Calculated properties

## rhombohedral intermetallic Ta3Nb4Rh6 (No. 166)
PET-OMat-S (machine-learned potential) results
V/N: 16 Å³ per atom

## tetragonal intermetallic MnPd2Pt9 (No. 123)
GGA-PBEsol results
remark: without LO-TO splitting
maximum zone-center phonon frequency (no LO-TO splitting): 218 cm-1

## TlAgMnSnI6 (R3)
HSE results
net spin moment: 0.5 Bohr magnetons per atom

## cubic intermetallic Ni2CuZn (No. 225)
HSE results
electronic DOS in a window of about ±0.2 eV centered on the Fermi energy: 0.150 states/eV per atom

## tetragonal InAl4PSb4 (No. 82), at 1.5 GPa
GW (G₀W₀@HSE06) results
calculated smallest valence-to-conduction band gap at the same k-point: 2.148 eV

## tetragonal intermetallic TaCo2Al3 (No. 123)
GGA-PBEsol results
calculated bandgap: 0.0 eV

## BaTaCoO6 (P312), spins 120° spiral
GGA-PBEsol results
net spin moment: 0.0 Bohr magnetons per atom

## hexagonal MgPbSSe (No. 187), biaxial ε∥ = -0.8%, (0001) plane
GGA-PBEsol results
calculated bandgap: 0.6 eV

## In4GaPSb4 (Imm2)
LDA results
calculated bandgap: 0.0 eV

## orthorhombic lanthanum iridium silicide (LaIrSi2) (No. 63)
GGA-PBEsol results
bulk modulus: 133 GPa

## trigonal InGa7Te2Se6 (No. 156)
r²SCAN50 results
calculated bandgap: 3.0 eV

## monoclinic intermetallic AgCu4NiBi2 (No. 6)
r²SCAN results
V/N: 17 Å³ per atom